PBEsol run on Si(111), with one H on each top Si atom, band of the antisymmetric Mo-O stretch of O bonded to Mo (one mode per cell) at the reacting site after the step Si-H* + MoO2Cl2 → Si-MoO2Cl* + HCl, 1.2 nm² cell (remark: not checked against measurements; the product may have lower forms; rough, from few k-points) finished: integrated IR absorption intensity per cell, summed over both in-plane polarisations = 270 km/mol
rev-vdW-DF2 run on hydroxylated monoclinic HfO2(-111) slab carrying 2.3 bridging and 2.3 terminal OH groups per square nanometer, band of the antisymmetric C-H stretch of CH3 bonded to Si (6 modes per cell) at the reacting site after the step O-H* + SiMe3Cl → O-SiMe3* + HCl, cell area 1.3 nm² (remark: not checked against measurements; the product may have lower forms) finished: IR band intensity per simulation cell (electric field along the surface normal) = 19 km/mol